Task: estimate the SevenNet-l3i5 (machine-learned potential) result for Cu3Ti2 (space group I4/mmm, tetragonal) ((001) plane strained biaxially by +1%, remaining dimensions unchanged).
Answer: strain-induced change in total energy 2.311 meV/atom and mean in-plane stress σ_∥ (positive = tensile) 2.589 GPa